DFT results

Crystal  Symmetry  Case  Method  Remark  Result  measured
TaTiC2  P4/mmm  (110) surface, 8.8 Å film  DFT (PBE)  -  average nearest-neighbor distance ⟨d$_{NN}$⟩ 2.134 Å; z$_{max}$ − z$_{min}$ of the slab's atomic positions 6.717 Å; separation of the closest pair of atoms 2.057 Å  -
ordered Ge$_{1.5}$Sn$_{1.5}$N$_4$  C2  neutral N vacancy (site 3 of 4), 28 atoms per supercell  r2SCAN meta-GGA  -  total spin moment per cell 1 Bohr magnetons; largest atomic spin magnetic moment 0.089 Bohr magnetons  -
MgAgLuB6  Amm2  -  revPBE  doubtful: it includes the strain energy of another functional's geometry  mixing energy relative to Mg$_2$LuB$_6$ and Ag$_2$LuB$_6$ in the Cmmm structure 2.358 meV/atom  -
Cu$_4$NH  P$\bar{4}$2m  neutral N vacancy, +1.2% biaxial strain in the (001) plane, 24-atom supercell  DFT (PBEsol)  -  average outward displacement of the defect's nearest neighbors -0.299 Å; largest host-atom relaxation distance 0.300 Å  -
BeAu(001) slab  P2$_1$3  d$_{slab}$ = 4.7 Å  DFT (PBE)  -  DOS near E$_F$ (about ±0.2 eV) 0.389 states/eV per atom  -
HgZnSnS4  I-4  -  PET-OMAD-S (machine-learned potential)  -  average volume per atom 23.7 Å^3/atom  -
Zr$_6$CN$_5$  C2/m  -  DFT-LDA  -  DOS near E$_F$ (about ±0.4 eV) 0.296 states/eV per atom  -
PdAsP  Cc  -  GW (G0W0@PBE)  -  calculated VBM–CBM gap 0.75 eV  PdAsP (phase not stated): band gap 0.45 eV (ceramic, thermal gap, from data above 550 K, resistivity vs temperature)
ordered Cd$_{0.5}$Mg$_{0.5}$Te  P3m1  -  DFT (PBE)  -  unit-cell edge length a 4.647 Å; unit-cell edge length c 7.584 Å; theoretical density 4.588 g/cc; average nearest-neighbor distance ⟨d$_{NN}$⟩ 2.836 Å; separation of the closest pair of atoms 2.825 Å  -
C (carbon)  R$\bar{3}$m  isolated sheet, 2 ML  DFT-LDA  -  cleavage energy E$_{cl}$ 0.19 J m-2  -
PtAg  P4/mmm  -  DFT (PBE)  -  bulk elastic modulus 146 GPa  -
BPS$_4$ (boron thiophosphate)  I$\bar{4}$  (100) surface plane, d$_{slab}$ = 5.3 Å  PBE0@PBE  -  conduction band minimum below the vacuum level 2.72 eV  -